Simulation summary

- ordered Mg$_{0.25}$Zn$_{0.75}$Se (P$\bar{4}$3m), Ru incorporated on the Zn sublattice (RuZn), ordered structure, atoms exchanged with the bulk elements: rev-vdW-DF2 with HSE06 band edges (remark: not checked against measurements) formation energy with Fermi level in mid gap 3.65 eV, most stable charge with Fermi level in mid gap 1 e
- ordered Ga$_{0.25}$Al$_{0.75}$P (P$\bar{4}$3m), Sn incorporated on the Al sublattice (SnAl), ordered structure, atoms exchanged with the bulk elements: r2SCAN with HSE06 band edges (remark: not checked against measurements) formation energy with Fermi level in mid gap 1.45 eV, most stable charge with Fermi level in mid gap 1 e
- ordered In$_{0.5}$Al$_{0.5}$P (P$\bar{4}$m2), Ir incorporated on the Al sublattice (IrAl), atoms exchanged with reservoirs of the pure elements: HSE06 (remark: a lower state may be missing; a hybrid suits this metal reservoir poorly; not checked against measurements) formation energy with Fermi level in mid gap 2.33 eV, most stable charge with Fermi level in mid gap 0.00 e, formation energy with Fermi level at valence band top (charge +1) 1.73 eV, formation energy with Fermi level at valence band top (charge 0) 2.33 eV
- cubic BP, Sc incorporated on the B sublattice (ScB), atoms exchanged with reservoirs of the pure elements: rev-vdW-DF2 with HSE06 band edges (remark: not converged with the cell's size; not checked against measurements) formation energy with Fermi level in mid gap 3.72 eV, most stable charge with Fermi level in mid gap 0.00 e
- ordered Ga$_{0.5}$Al$_{0.5}$Sb (P$\bar{4}$m2), Ge incorporated on the Sb sublattice (GeSb), ordered structure, atoms exchanged with the bulk elements: r2SCAN+rVV10 with HSE06 band edges (remark: not checked against measurements) formation energy with Fermi level in mid gap 0.57 eV, most stable charge with Fermi level in mid gap -1 e
- Al7BN8 (Cm), interstitial Li, an ordered alloy, with the pure elements as reservoirs: rev-vdW-DF2 with HSE06 band edges (remark: a lower state may be missing; not checked against measurements) formation energy with Fermi level in mid gap 0.76 eV, most stable charge with Fermi level in mid gap 1 e
- tetragonal BaTiO3 (P4mm), Li on Ba's site, with the pure elements as reservoirs: HSE06 (remark: the perfect host is probably unstable at 0 K; not checked against measurements) formation energy with Fermi level in mid gap 3.60 eV, most stable charge with Fermi level in mid gap -1 e, formation energy with Fermi level at valence band top (charge +1) 3.91 eV, formation energy with Fermi level at valence band top (charge -1) 5.27 eV
- ordered Mg$_{0.125}$Zn$_{0.875}$Se (F$\bar{4}$3m), W interstitial defect (W$_{\mathrm{i}}$), ordered structure, atoms exchanged with the bulk elements: rev-vdW-DF2 with HSE06 band edges (remark: a lower state may be missing; not checked against measurements) formation energy with Fermi level in mid gap 5.20 eV, most stable charge with Fermi level in mid gap 2 e
- ordered Mg$_{0.5}$Zn$_{0.5}$Se (P$\bar{4}$m2), Be incorporated on the Zn sublattice (BeZn), ordered structure, atoms exchanged with the bulk elements: rev-vdW-DF2 with HSE06 band edges (remark: not checked against measurements) formation energy with Fermi level in mid gap -0.14 eV, most stable charge with Fermi level in mid gap 0.00 e
- ferroelectric LiTaO$_3$, As interstitial defect (As$_{\mathrm{i}}$), atoms exchanged with reservoirs of the pure elements: r2SCAN with HSE06 band edges (remark: a lower state may be missing; an unsure finite-size correction; the guest may have taken a host atom's site; not checked against measurements) formation energy with Fermi level in mid gap 1.10 eV, most stable charge with Fermi level in mid gap 5 e
- ordered In$_{0.25}$Al$_{0.75}$As (P$\bar{4}$3m), Ba incorporated on the In sublattice (BaIn), ordered structure, atoms exchanged with the bulk elements: rev-vdW-DF2 with HSE06 band edges (remark: not checked against measurements) formation energy with Fermi level in mid gap 1.12 eV, most stable charge with Fermi level in mid gap -1 e
- ordered Ga$_{0.75}$Al$_{0.25}$P (P$\bar{4}$3m), Au incorporated on the Al sublattice (AuAl), ordered structure, atoms exchanged with the bulk elements: r2SCAN with HSE06 band edges (remark: not checked against measurements) formation energy with Fermi level in mid gap 2.75 eV, most stable charge with Fermi level in mid gap -1 e